First-principles data

Compound & System & Theory & Remark & Result \\
\hline
bilayer of GaSe-type Ga2SSe (Se-Ga-Ga-S from the bottom) on GaSe-type Ga2SSe (S-Ga-Ga-Se from the bottom) midway between AbbA BccB and AbbA CaaC stacking & bottom-up stacking notation, uppercase anions & HSE06-D3(BJ) on r2SCAN+rVV10 geometries & not checked against measurements; sensitive to the layer spacing, which this method didn't relax & total energy relative to the AbbA BccB-stacked bilayer 18.34 meV per unit cell \\
a bilayer of GaSe-type Ga2SSe (Se-Ga-Ga-S from the bottom) on GaSe in AbbA CaaC stacking & sites lettered from the bottom, anions in capitals, strained to a common lattice & rev-vdW-DF2 & not checked against measurements; sensitive to the choice of valence shells & total energy relative to the AbbA BccB-stacked bilayer -0.39 meV per unit cell; spacing of the atomic planes bounding the van der Waals gap 3.232 Å \\
bilayer of GaSe-type Ga2SSe (Se-Ga-Ga-S from the bottom) on GaS in AbbA AbbA stacking & anion positions in capital letters, lowest plane first, strained to remove the lattice mismatch & HSE06-D3(BJ) on r2SCAN+rVV10 geometries & not checked against measurements; sensitive to the layer spacing, which this method didn't relax & total energy relative to the AbbA BccB-stacked bilayer 92.30 meV per unit cell \\